Simulation summary

PbSnSe2 (R-3m), (11-20) surface, 6.4 Å film by HISS (remark: doubtful) → workfunction 4.20 eV
CaYSeS (R3m), neutral Ca-on-Y antisite, 28-atom cell by r2SCAN meta-GGA → average nearest-neighbor outward relaxation at the defect site 0.021 Å, maximum host-atom displacement 0.029 Å
Sn2InSbSe5 (P2_1), substitutional aluminum impurity at the tin site (2-fold site), 1 out of 8 by r2SCAN meta-GGA → computed largest energy gap near the Fermi level 1.011 eV, computed energy separation between the highest filled and lowest empty states 0.000 eV
Nb3Sb2Te5 (I-43m), substitutional lead impurity at the antimony site, 1 out of 8 by optB86b-vdW → net μ_spin per cell 0.900 Bohr magnetons, maximum atom-resolved spin moment 0.136 Bohr magnetons
Pd7Te (Fm-3m), neutral antisite palladium on the tellurium sublattice, 32-atom cell, Te-rich growth conditions by PET-OMat-S (machine-learned potential) → formation enthalpy 1.16 eV
lead dioxide (PbO2) (Pnma), substitutional silicon impurity at the oxygen site (4-fold site), 1 out of 16 by r2SCAN meta-GGA → mean dopant-site bond length (CN = 4) 1.854 Å, per-atom volume change ΔV/V0 20.30 %
Sr2MgIr4Ge3 (P-4m2), neutral iridium vacancy defect (site 1 of 3), 30-atom supercell by r2SCAN meta-GGA → average nearest-neighbor outward relaxation at the defect site -0.068 Å, maximum host-atom displacement 0.089 Å
Zn2Sn2PSb3 (C2), substitutional indium impurity at the tin site, 1 out of 8 by HSE06 hybrid DFT → substitution energy E_sub 0.17 eV
Pb7S4Se3 (C2/m), substitutional phosphorus impurity at the selenium site (site 2 of 2), 1 out of 9 by HSE06 hybrid DFT → substitution energy E_sub 2.07 eV
cuprite (copper(I) oxide), substitutional sodium impurity at the copper site, 1 out of 16 by r2SCAN+SOC → computed largest energy gap near the Fermi level 0.797 eV, computed energy separation between the highest filled and lowest empty states 0.797 eV; vs experiment: undoped Cu2O (Pn-3m): band gap = 2.2 eV (direct)
ordered Ga0.75Al0.25As (R3m), substitutional silicon impurity at the aluminum site (site 2 of 2), 1 out of 6 by r2SCAN+rVV10 (remark: doubtful: it includes the strain energy of another functional's geometry) → substitution energy E_sub 2.14 eV
CaYSc2Se4 (P2/m), neutral selenium vacancy defect (next to 1 Ca, 3 Sc and 2 Y), 32-atom supercell by DFT (PBEsol) → average DOS within approximately ±0.4 eV of the Fermi level 0.502 states/eV per atom
NaBeP (P6_3/mmc), (11-20) surface plane, film 5.5 angstroms in thickness by HSE06 hybrid DFT → computed band gap 2.18 eV
ZrCo3Si2 (C2/m), neutral silicon vacancy defect (7-fold site), 36-atom cell, chemical potentials of the pure elements by r2SCAN+rVV10 (remark: doubtful: it includes the strain energy of another functional's geometry) → formation enthalpy 3.10 eV
IrF4 (Fdd2) by OFR2 → average DOS within approximately ±0.2 eV of the Fermi level 0.633 states/eV per atom, spin polarization near the Fermi level -94.26 %, maximum atom-resolved spin moment 0.652 Bohr magnetons
LaAg3In2 (P63/mmc), (10-10) surface, 8.3 Å film by DFT (PBEsol) (remark: doubtful) → average DOS within approximately ±0.2 eV of the Fermi level 0.524 states/eV per atom